Simulation summary

Compound  System  Functional  Remark  Initial-state O 1s binding-energy shift (relative to its element's mean in the defect-free film) [eV]  Initial-state O 1s binding-energy shift (relative to the same atom without the defect) [eV]
InGaZnO4 in the amorphous phase  O atom (bonded to 1 In, 1 Ga and 2 Zn; 3.38 Å from the defect) at an O vacancy (charge +2; the missing O was bonded to 2 In, 1 Ga and 1 Zn; nearest metals In at 2.3 Å, Zn at 2.4 Å, In at 2.5 Å, Ga at 2.8 Å and Zn at 3.3 Å)  DFT-r2SCAN  not checked against measurements; a learned potential made the glass; without the cell's charged background, about 0.2 eV higher per unit of positive charge; with the core hole its sign may differ  0.48  -0.16
non-crystalline In–Ga–Zn oxide with [In]:[Ga]:[Zn] = 1:4:1  O atom (bonded to 2 Ga and 1 Zn; 2.92 Å from the defect) at an O vacancy (charge 0; the missing O was bonded to 1 In and 2 Ga; nearest metals Ga at 1.3 Å, Ga at 1.7 Å, In at 2.5 Å, Ga at 3.1 Å and Ga at 3.4 Å)  DFT-r2SCAN  not checked against measurements; a learned potential made the glass; with the core hole its sign may differ  0.29  0.06
non-crystalline In–Ga–Zn oxide with [In]:[Ga]:[Zn] = 2:1:1  O atom (bonded to 3 In and 1 Zn; to 2 In and 1 Zn without the defect; 3.45 Å from the defect) at interstitial H (charge -1; as a hydroxyl; nearest metals In at 2.6 Å, Zn at 2.6 Å, In at 2.6 Å, In at 2.6 Å and Zn at 2.7 Å)  DFT-r2SCAN  not checked against measurements; a learned potential made the glass; it may ionize in a larger cell; metals trap two of the electrons, and in HSE06 such forms are almost never as stable as charge +1; without the cell's charged background, about 0.2 eV higher per unit of positive charge; with the core hole its sign may differ  0.05  0.07